First-principles data

Calculations on orthorhombic Rb2GeTeO6 in Imma with r2SCAN meta-GGA yield an atomic volume of 14 Å³/atom.